First-principles data

r2SCAN, with a whole hole predicts that LaCoC [P42/mmc] (element: Co, hole: whole) (remark: may be 1 to 2 eV off in a magnet with no gap) has a position of the first maximum in the first derivative of the full-core-hole Co K-edge XAS spectrum of 7716.5 eV, a position of the lowest-energy peak in the cobalt K-edge X-ray absorption spectrum calculated with a full 1s core hole of 7718.2 eV and an energy of the strongest Co K-edge peak (full core hole) of 7727.0 eV.